First-principles data

| formula | space group | system | method | calculated band gap [eV] |
|---|---|---|---|---|
| Al8N4AsP3 | Cm | +1.5% uniaxial strain along [010] | TPSSh | 0.71 |